Computed values

At the r²SCAN+rVV10 level, the reaction Si-O + H2 → Si-H + H-O of one molecule with one Si-O bond in a-SiOₓ (x = 1.75, Si40O70 model) (attack on Si bonded to 2 O and 2 Si, at one 1.65 Å bond chosen for a low-energy TS, the leaving O linking 2 Si at 146°) (remark: the glass is a bond-switching model) shows a zero-point shift in the energy of the molecular precursor state at the bond (free gas and empty glass as reference) of 0.04 eV, a ZPE correction to the barrier measured from the separated reactants (free gas and empty glass) of 0.10 eV and a ΔZPE of reaction (vs. free molecule + bare glass) of 0.23 eV.
At the level of a mean-field microkinetic model on rev-vdW-DF2 (worse than guessing on published processes), thermal ALD of CuAl on Al/Cu-terminated η2-CuAl(001) (axes b < c < a) from Cu(hfac)2, then AlH(CH3)2 (doses: 10 Pa for 2 s then 100 Pa for 10 s, with 5 s purges, hfac: hexafluoroacetylacetonate) (remark: this model missed its lab check; the precursor already loosens a ligand as it lands; the model has no sink for the precursor's carbon, so any that stays limits growth; some by-products' volatility is assumed; saturation is unsure, as dense layers rebuild the surface; the cycles deposit an excess of the co-reactant's metal, off the film's composition, with solid Al2O3 favoured; the co-reactant alone keeps depositing its own metal) shows a net GPC (Al, 400 °C) of 4.1e+06 atoms/nm² and a net GPC (Cu, 400 °C) of 0.30 atoms/nm².
According to HISS, the aluminum–oxygen complex (AlSi–ON) in beta-N4Si3 (at the N site with 3 Si neighbors (average distance 1.73 Å), spin moment 0 μB in the 0 charge state and 1 μB in the -1 charge state) (remark: one charge is never the lowest (negative U); one vibration describes it poorly; such barriers missed their lab check, and real ones can be far lower) has a classical hole-capture energy barrier from the crossing of the configuration-coordinate curves, initial charge -1 of 1.80 eV.
At the DFT-HSE06 level, interstitial H in amorphous In-Ga-Mg oxide (In:Ga:Mg = 1:1:1) (154-atom sample no. 3) (remark: a learned potential made the glass; not checked against measurements; the RPA puts such levels lower in energy) shows a (+1/-1) transition level below the conduction band minimum (most stable site for each charge state, hydride only for charge -1) of -0.57 eV and an Ec − E(+1/-1), lowest-energy site for each charge state of -0.25 eV.
According to HSE06 on r²SCAN geometries, an O atom (bonded to 1 In, 1 Ga and 1 Zn at 1.81 to 2.17 Å) in amorphous In-Ga-Zn oxide (In:Ga:Zn = 1:1:4) (defect-free, quenched sample 5) (remark: such values missed their lab check; a learned potential made the glass) has a ¹⁷O quadrupolar coupling constant C_Q of 4.87 MHz.
According to DFT-r2SCAN, H interstitial close to the Si(001)/Si2N2O interface (5.6 Å into Si from interface 1, 2 Si bonds at q = +1, 1 Si bonds at q = -1) (remark: one site in one model; shallow levels aren't counted; its depth differs with its charge) has a thermodynamically stable charge state with the Fermi level at the Si valence band maximum of 1 e and a charge state of lowest formation energy at the Si conduction band minimum of -1 e.
At the r²SCAN+rVV10 level, the reaction O-Ge(OEt)3* + NH3 → O-Ge(NH2)(OEt)2* + EtOH (co-reactant's ligand exchange; following O-H* + Ge(OEt)4 → O-Ge(OEt)3* + EtOH; the grafted Ge is bonded to one O of the surface) on (101) face of α-cristobalite (SiO2) bearing 4.9 single silanols (≡Si–OH) per square nanometre (1.63 nm² supercell) shows a d(Ge–N) of the new bond in the product of 1.82 angstrom and a d(H–O) of the new bond in the product of 0.99 angstrom.
At the HSE06 ΔSCF on r²SCAN geometries level, B on N's site next to O on N's site in h-BN [P63/mmc] (at the measured lattice, charge -1, atom: B with 4 B at 1.54 to 1.94 Å, part of the defect) (remark: such values missed their lab check, which had only other elements) shows a B 1s core-level binding energy shift from the defect-free crystal of -7.59 eV.
At the LAK with a full core hole on r²SCAN geometries level, an O atom (neighbours In at 2.08 Å (which has 4 O), In at 2.10 Å (6 O), In at 2.11 Å (5 O), In at 2.23 Å (6 O); 2.82 Å from the defect) at an O vacancy (charge +2; the missing O was bonded to 4 In; nearest metals In at 2.4 Å, In at 2.6 Å, In at 2.6 Å, In at 2.7 Å and Ga at 3.8 Å) in amorphous phase of In-Ga-Zn-O with 3:2:1 cation stoichiometry (broadening = 1 eV, energy calibrated to expt. ZnO peak) (remark: not checked against measurements; a learned potential made the glass) shows an O K-edge absorption cross section at the 1st of 4 peaks of 0.78 Mb, an O K-edge absorption cross section at the 2nd of 4 peaks of 0.84 Mb, a photoabsorption cross-section σ at the 3rd of 4 O K-edge peaks of 0.79 Mb and an oxygen K-edge X-ray absorption cross section at peak 4 of 4 of 0.68 Mb.
According to PBEsol on r²SCAN geometries, Pt migration by the vacancy mechanism in Ru2Al3 [I4/mmm] (on Ru's site, paired with a vacancy of Ru) (remark: not checked against measurements) has a vacancy–solute binding energy, positive for attraction of 0.18 eV.
According to ωB97X-D3(BJ), the transition state of the gas-phase ligand exchange MoCp2Cl2 + AlCl3 → MoCpCl3 + AlCpCl2 (step 1 of the 2-step path with 2S+1 = 1) (remark: spin-contaminated) has an imaginary frequency magnitude of 86 1/cm and a Hirshfeld charge of the first reactant fragment of 0.35 e.
According to binary-encounter-Bethe (BEB) theory on G0W0 levels//ωB97X-D3(BJ), gaseous GeBr4 (name: germanium tetrabromide) (remark: this method missed its lab check) has a maximum total EI cross section of 19.7 Å².
According to DD-r²SCAN, a fluorine atom occupying an oxygen lattice site (FO) in cubic O3Y2 (M_tot = 1 μ_B at q = 0, M_tot = 0 μ_B at q = -1, metastable state at q = -1) (remark: a lower electronic state was found; such values missed their lab check) has an E_opt (vertical), electron photoionization to the conduction band from charge -1 of 1.39 eV.
At the RPBE//r²SCAN+rVV10 level, the reaction SnH4* → Sn vacancy + SnH4(g) at a top Sn atom (originally bonded to 6 F) on SnF4(001) (1.65 nm² cell) (remark: not checked against measurements; a state may be metastable) shows an energy change on desorption of the etch product of 1.06 eV.
At the r²SCAN+rVV10 level, a free-standing SnO2(110) thin film (rutile, P42/mnm, 6 cation layers) (2×1, bare, 1 Ge for Sn per cell (43 Å²), dopants in the cation layer just beneath the outermost one) (remark: not checked against measurements) shows an average effective coordination number of Ge of 6.0, an average bond length around germanium of 1.939 angstrom, an average Bader charge of Ge of 2.53 e and an average change in host bond vectors far from the dopant sites of 0.01 angstrom.
At the optB88-vdW on rev-vdW-DF2 geometries level, an ordered monolayer of the carboxylic acid C7H5F9O2 (R-COOH → RCOO* + H*, R = 1H,1H,2H,2H-perfluorohexyl, H* on a surface anion) on clean wurtzite ZnO(10-10) (areal density 1.99 nm⁻², 1-molecule supercell) (remark: this kind of calculation missed its lab check; such changes were mostly too negative) shows a work function change upon coating (vacuum level shift, no band bending) of 0.12 eV.
According to DFT-HSE06, an O vacancy near the interface of amorphous SiO2 on β-Ga2O3(-201) (5.7 Å into the amorphous SiO2 from interface 1, at a site bonded to 2 Si) (remark: one site in one model; a metastable level; not converged with the cell's size; this method missed its lab check; includes rebonding) has a vertical level above valence band of β-Ga2O3 (charge +2 to +1) of 4.75 eV, a reorganisation energy released in charge state +1 after vertical charge transition from +2 of 1.97 eV and a ΔQ (+2/+1) of 14.3 amu^½ Å.
According to PBEsol on r²SCAN geometries, Ta_i in a-SiN:H ([H] = 20 at.%) (charge 0 e, most stable site in each amorphous cell, cell-averaged) (remark: not checked against measurements; the glass is a bond-switching model; the glass settled further in some cells) has an E_sol (ref. bulk Ta) of 1.94 eV and a solution energy with a gas-phase Ta atom as reference of -7.00 eV.
At the HSE06 on r²SCAN geometries level, an O atom (bonded to 1 In, 1 Ga and 2 Zn at 1.95 to 2.17 Å) in amorphous phase of In-Ga-Zn-O with 2:1:1 cation stoichiometry (no defects, quench #8) (remark: such values missed their lab check; a learned potential made the glass) shows a ¹⁷O quadrupolar coupling constant C_Q of 3.30 MHz.
According to HSE06 on r²SCAN geometries, a Ga atom (neighbours O at 1.84, 1.85, 1.87 and 1.87 Å; nearest metal Ga at 3.04 Å; 4.63 Å from the defect) at an O vacancy (charge +1; the missing O was bonded to 1 In and 2 Ga; nearest metals In at 2.1 Å, Ga at 2.2 Å, Ga at 2.4 Å, Ga at 2.8 Å and Ga at 2.8 Å) in a-InGaO (In:Ga = 1:5) (remark: a learned potential made the glass; this form is never the stable one in HSE06) has a s contribution to the local spin moment in the PAW sphere of 0.005 electrons, an α minus β p-electron population in the atom's PAW sphere of 0.005 electrons and a d-orbital spin population in the atom's PAW sphere of 0.001 electrons.
According to DFT-r2SCAN, Cr at the coincidence boundary between Mo (001) and TiN (001) (0.79 nm² of interface per solute atom, surface cell ratio 8:9, relative rotation 45°, residual TiN strain -0.7% / -0.7%) (remark: this method missed its lab check; an idealized interface, with no sites tried inside the TiN) has a solute-induced change in the work of separation per solute atom in the Rice-Wang model, solute on the TiN side after fracture (negative = embrittling) of 2.77 eV and a change in work of separation per unit area, solute on the TiN fracture surface of 0.56 J/m^2.
At the r²SCAN+rVV10 level, the band of the bend of OH bonded to Si (mixed with the Si-O stretch of OH bonded to Si; motion of the slab's own bonds; one mode per cell) at the reacting site after the step O-H* + HfCl4 → O-HfCl3* + HCl on Si(100)-(2×1) with coadsorbed OH and H (one pair per dimer, all OH along one edge of the dimer row) (cell area 1.2 nm²) (remark: the product may have lower forms) shows a ν̃_harm of 888 1/cm.
According to DFT-HSE06, Ga on Mg's site next to a vacancy of Mg in MgO [Fm-3m] (charge 0, spin 1/2, about Cs symmetry, nucleus: O with 6 Mg at 2.08 to 2.14 Å, 2.93 Å from the atom with the most spin) (remark: HSE06, which gave the structure, may spread the hole too far) has a net p-electron spin within the atom's projector augmented-wave sphere of 0.028 electrons.
According to RPBE on rescaled r²SCAN geometries, a free-standing [110] NW (diameter 0.64 nm) of intermetallic Mo3Al [Pm-3n] (wire stoichiometry Al4Mo11, 15 atoms in the 1D unit cell) (remark: not checked against measurements) has an energy per atom relative to the bulk crystal at 0 K (excess atoms referenced to Al metal) of 1.505 eV per atom and a surface energy per nominal area at 0 K (excess atoms referenced to Al metal) of 2.52 J/m^2.
According to rev-vdW-DF2, Al(CH3)2Cl on PF3-covered, Al-terminated RuAl(100) (PF3 coverage 1.9 nm⁻²) (surface cell area 1.07 nm²) (remark: an adsorbed state may be short-lived) has a net adsorbate charge (Bader partitioning of the electron density) of -0.29 e, a Δφ on adsorption of -0.10 eV and a highest harmonic vibrational frequency of the adsorbate of 3006 1/cm.
According to DFT-PBEsol, W_6 adsorbed on pristine rutile TiO2(110) (best structure from the search, no reaction with the substrate) (remark: the same calculation in r2SCAN+rVV10 missed its lab check; the program warned about an electronic state; depends on the slab's thickness) has an energy per atom relative to the bulk metal of 2.35 eV and a binding energy per atom relative to free atoms (positive = bound) of 6.79 eV.
At the HSE06 ΔSCF on r²SCAN geometries level, an O atom (neighbours In at 2.08 Å (which has 6 O), In at 2.10 Å (5 O), In at 2.14 Å (6 O); 2.75 Å from the defect) at interstitial H (charge -1; as H on metal; nearest metals In at 1.9 Å, In at 2.0 Å, Zn at 2.7 Å, In at 3.2 Å and In at 3.4 Å) in amorphous In-Zn oxide (In:Zn = 5:1) (remark: not checked against measurements; a learned potential made the glass; usually not the lowest form at this charge; without the cell's charged background, about 0.2 eV higher per unit of positive charge) shows an O 1s binding energy relative to the average for oxygen in the defect-free film of -0.48 eV.
At the DFT-r2SCAN level, a Zn atom (bonded to 5 O at 1.99 to 2.14 Å) in a-InZnO (In:Zn = 1:5) (no defects, quench #4) (remark: such values missed their lab check; a learned potential made the glass) shows a nuclear quadrupole coupling constant C_Q of ⁶⁷Zn of -8.9 MHz and an EFG tensor asymmetry of 0.85.
At the binary-encounter-Bethe (BEB) theory on Hartree-Fock orbitals with an ωB97M-V threshold level, gaseous BH(tBu)2 (name: bis(tert-butyl)borane) (remark: not checked against measurements) shows a total electron impact ionisation cross-section at 10 eV of 0.0586 Å², a total electron impact ionisation cross-section at 12 eV of 0.405 Å², a total electron impact ionisation cross-section at 15 eV of 2.13 Å², a total electron impact ionisation cross-section at 20 eV of 7.33 Å², a total electron impact ionisation cross-section at 30 eV of 15.3 Å² and a total electron impact ionisation cross-section at 50 eV of 22.0 Å².
According to r²SCAN ΔSCF on r²SCAN+rVV10 geometries, a C atom (bonded to 3 H and C; one of 3 alike) of intact adsorbed tBuOH on p(2×2)-O/Ir(111) (0.25 ML, fcc hollow) (adsorbed at an areal density of 0.98/nm²) (remark: its lab check passed, but had no case like this; the hole is probably overscreened in this small cell) has a binding energy of the C 1s photoemission line (zero at the Fermi level, calibrated using one measured line) of 284.41 eV.
According to DFT-PBEsol, a free-standing 1.27 nm diameter [110] nanowire of Co [Fm-3m] (30 atoms per repeat) has a largest local magnetic moment on any atom of 1.80 Bohr magnetons, a lowest site magnetic moment (largest moment taken as positive) of 1.55 Bohr magnetons and a net total of the atom-resolved magnetic moments (30-atom cell) of 50.28 Bohr magnetons.
At the HSE06 on r²SCAN geometries level, an O atom (bonded to 2 In and 1 Ga; 3.69 Å from the defect) at an O vacancy holding one H (charge +1; as H on metal; the missing O was bonded to 2 In and 1 Ga; nearest metals Ga at 1.7 Å, In at 2.1 Å, In at 2.3 Å, Ga at 3.4 Å and Ga at 3.5 Å) in a-InGaO (In:Ga = 1:2) (remark: such values missed their lab check; a learned potential made the glass) shows a ¹⁷O quadrupolar coupling constant C_Q of 5.61 MHz.